compound, space group, system, functional, remark, result, observed
As3Ga2In3P2, R3m, "(11-20)-oriented surface, 8.3 Å film", r²SCAN, -, ionization potential 5.31 eV, -
In2TeS2, Cc, -, r2SCAN+SOC, -, volume 30.3 Å³/atom, -
rutile SnO2, P42/mnm, "(001) surface, 4.9 Å film", PBE, -, mean distance to the nearest neighbour 1.983 Å; distance between the film's outermost nuclei 3.433 Å; shortest distance between two atoms 1.967 Å, -
As4Ga5Sb, Cm, "silicon incorporated on the arsenic sublattice (site 3 of 4), 1 in 12", r²SCAN, doubtful: it includes the strain energy of another functional's geometry, substitution energy 1.38 eV, -
Sb2Se2Te, R-3m, "sheet, 2 layers", PET-OMat-S+D3(BJ) (machine-learned potential), -, cleavage energy 0.38 J/m2, -
hexagonal Na3Sb, -, "(0001)-oriented surface, 4.8 Å film", PBEsol, -, electron affinity 2.17 eV, Na3Sb (P63/mmc): electron affinity 2.1 eV
Ga3Mg, P6_3/mmc, "neutral vacancy on the magnesium sublattice, 24-atom cell", PBEsol, doubtful, density of states within about 0.4 eV of the Fermi level 0.394 states/eV per atom, -
Au2CaSi2, Fmmm, -, PBE, -, density of states within about 0.4 eV of the Fermi level 0.295 states/eV per atom, -
cubic CaO3Ti, -, "neutral titanium-on-calcium antisite defect, 40-atom cell", PBEsol, doubtful, net spin moment of the cell 1.991 μB, -
CoFe2Mn, P4mm, "(110)-oriented surface, 8.0 Å film", rev-vdW-DF2, doubtful: it includes the strain energy of another functional's geometry, surface energy 2.86 J/m2, -
ZrO2, P42/nmc, "(101) surface, 5.9 Å film", rigid-ion Morse (force field), doubtful, surface energy 1.58 J/m2, "ZrO2 (tetragonal, P42/nmc): mean surface energy 0.9 J/m² (nanostructure, surface enthalpy, nanocrystalline samples, area from XRD crystallite size, oxide melt solution calorimetry)"
3R-GaSe, -, "2D sheet, 1 layer", r2SCAN+D4, -, electron effective mass 0.17 m_e, -
TiW, Pm-3m, -, EAM (force field), -, energy of mixing from W and Ti in the Im-3m structure 256.5 meV/atom, -
HfNiSi2V, I-4m2, "(100)-oriented surface, 3.7 Å film", MACE-MPA-0 (machine-learned potential), -, surface energy 1.91 J/m2, -
SSeSn2, P4/mmm, -, PBEsol, -, density 5.799 g/cm³; mean distance to the nearest neighbour 2.922 Å; mean distance from Se to its 6 nearest neighbours 2.922 Å; mean distance from S to its 6 nearest neighbours 2.922 Å, -
NiAs-type MgTe, P63/mmc, "(10-10) surface, 14.7 Å film", HSEsol, -, computed band gap 1.90 eV, bulk MgTe (phase not stated): band gap 3.5 eV (approximate)